Sr2Sn in Pnma; HSE06 hybrid DFT; computed smallest valence-to-conduction band separation at the same k-point 0.59 eV
Ac$_{5}$GaTe$_{4}$ in I4/m, No. 87; r2SCAN+rVV10, for the best-conducting or the mean polarisation (remark: above a zero of ε1 at 1.05 eV that is too damped to count); lowest plasmon energy for the most conductive or the average polarisation 11.21 eV
MnGa(BO$_{3}$)$_{2}$ in P-1, No. 2; Meep, on r2SCAN+U with the gap of HSE06; ER of the wire-grid polarizer (WGP) at 365 nm 0.4 dB; wire grid polarizer transmission (365 nm) 95 %
Sc$_{2}$GeTe$_{4}$ in C2/m, No. 12; r2SCAN meta-GGA; interband spacing to the next-higher band at the electron band edge 0.55 eV; smallest energy separation to the next band among states near the valence band maximum 0.19 eV; minimum eigenvalue of the hole effective-mass tensor 0.34 mₑ; effective hole mass m$_{h}$* along the direction of largest mass 1.03 mₑ; magnitude of the exchange splitting of the valence band edge 0.00 eV; splitting between the top two valence bands at the VBM 0.38 eV
ScTe$_{5}$ in P-1, No. 2; r2SCAN meta-GGA; computed energy band gap 0.60 eV
In$_{3}$AsSe$_{2}$S in Cm, No. 8, (310)-oriented surface; r2SCAN+rVV10; γ$_{surf}$ 0.59 J/m²
UHfNb$_{2}$C$_{4}$ in R3m, No. 160; r2SCAN meta-GGA (remark: the magnetic order is undecided); magnetic moment 0.18 μB/atom
TaSe$_{5}$ in Cmcm, No. 63; r2SCAN+D4, from the Fermi surface; average unscreened plasma frequency 3.50 eV
Sc$_{2}$Si in Pnma, No. 62; G0W0 from r2SCAN; G0W0 quasiparticle lifetime of electrons 2 eV above the Fermi level 3.6 fs; electron λ$_{inel}$ (2 eV, G₀W₀) 0.6 nm; electron λ$_{inel}$ (5 eV, G₀W₀) 0.2 nm; G0W0 quasiparticle lifetime of holes 2 eV below the Fermi level 6.0 fs; inelastic mean free path (IMFP) of 2 eV holes from G₀W₀ 1.2 nm
ordered Sn$_{0.5}$Si$_{0.5}$O$_{2}$ in I-4, No. 82; DD-r2SCANH with spin-orbit coupling; DD-r2SCANH minimum direct gap minus fundamental gap 0.30 eV
RbNa$_{2}$Ca$_{2}$Nb$_{5}$O$_{16}$ in P4/mmm, No. 123; HSE06 hybrid DFT; formation energy from the elements -2.74 eV per atom
Na$_{10}$SrSn$_{12}$ in I-43m, No. 217; r2SCAN+rVV10; computed smallest valence-to-conduction band separation at the same k-point 0.95 eV
double perovskite Sr$_{2}$MnMoO$_{6}$ in P2$_{1}$/c, No. 14; Boltzmann equation in r2SCAN+U (remark: without scattering by spins); r2SCAN+U anisotropy ratio (max/min) of the lattice thermal conductivity at 300 K 1.13; smallest principal value of the r2SCAN+U lattice thermal conductivity tensor at 300 K 2.35 W m⁻¹ K⁻¹; Tr(κ$_{ph}$)/3 at 300 K from the phonon Boltzmann equation at the r2SCAN+U level 2.47 W m⁻¹ K⁻¹
In3AsS3 in Cm; r2SCAN+rVV10; bulk modulus B$_{0}$ 32 GPa
Ti3P-type Ta$_{3}$Si; r2SCAN, from the optical spectrum; intraband plasma energy ħω_p 1.69 eV
Sc$_{2}$CoCuSn$_{2}$ in P-4m2, No. 115; r2SCAN meta-GGA; theoretical density 6.24 g/cc; energy above the convex hull of competing phases 43 meV/atom; cohesive energy (E$_{coh}$) 4.36 eV per atom; density of states at the Fermi level 0.19 per eV per atom
perovskite MnVO3 in Pnma; r2SCAN+U; rigidity modulus 97 GPa; E-modulus 250 GPa
PtGeSe in Pca2$_{1}$, No. 29; rev-vdW-DF2; computed smallest valence-to-conduction band separation at the same k-point 0.87 eV; bandgap calculated with spin–orbit coupling (SOC) 0.25 eV
Hg$_{3}$BeSe$_{4}$ in I-42m, No. 121; r2SCAN meta-GGA; fraction of the positive contribution to thermal expansion canceled by modes with negative Grüneisen parameters at 300 K (r2SCAN) 25 %; r2SCAN full-QHA average linear CTE at 300 K 7.3 10⁻⁶/K; mean linear CTE mismatch with 17 × 10⁻⁶/K at 300 K (r2SCAN) 9.95 10⁻⁶/K
Ag$_{3}$GeS$_{4}$ in I-42m, No. 121; r2SCAN, from the Fermi surface; average unscreened plasma frequency 2.18 eV
CaMg$_{4}$Zn$_{2}$ in P4$_{2}$/mnm, No. 136; r2SCAN meta-GGA; bulk modulus B$_{0}$ 42 GPa
SmTaO4 in P2/c; r2SCAN meta-GGA; theoretical density 8.52 g/cc; energy above the convex hull of competing phases -69 meV/atom [lab value: SmTaO4 (C2/c): density 8.55 g/cm³ (X-ray diffraction)]
Rb$_{2}$CdSnO$_{4}$ in I-4, No. 82; r2SCAN meta-GGA; magnetic moment 0.00 μB/atom
VZn in P4/mmm, No. 123; r2SCAN meta-GGA; theoretical density 6.97 g/cc; energy above the convex hull of competing phases -55 meV/atom; cohesive energy (E$_{coh}$) 3.20 eV per atom; density of states at the Fermi level 0.49 per eV per atom
Sc$_{2}$OsZn in Fm-3m, No. 225; r2SCAN, from the Fermi surface; average unscreened plasma frequency 4.55 eV
Ba3O2 in I41md, (110) surface; r2SCAN+rVV10; work function φ 2.15 eV
Sc$_{2}$S$_{3}$ in Immm, No. 71; r2SCAN meta-GGA; formation energy from the elements -2.18 eV per atom [lab value: Sc2S3 (Fddd): formation enthalpy -1171.5 kJ/mol (298 K)]
Ba4ZnO in Cmcm; r2SCAN meta-GGA; formation energy from the elements -0.96 eV per atom
Ga$_{2}$SiTe in I-42d, No. 122; r2SCAN+rVV10; maximum acousto-optic figure of merit M$_{2}$ for longitudinal waves 39.40 10⁻¹⁵ s³/kg; Brillouin figure (n⁷p²/ρv)_max 184 10⁻⁹ m² s/kg; pressure dependence of the mean index of refraction d⟨n⟩/dP -15.98 10⁻³ per GPa; highest photoelastic stress coefficient 33.61 per TPa
Ca$_{2}$ZnAsN in Imma, No. 74; HSE06 hybrid DFT; magnetic moment 0.00 μB/atom
Sr3Ta2O8 in R-3m; r2SCANh; magnetic moment 0.00 μB/atom
Na2Si2O5 in Pbcn; HSE06 hybrid DFT; computed smallest valence-to-conduction band separation at the same k-point 6.40 eV; theoretical density 2.48 g/cc; energy above the convex hull of competing phases -16 meV/atom [lab value: density 2.47 g/cm³ (high-temperature form)]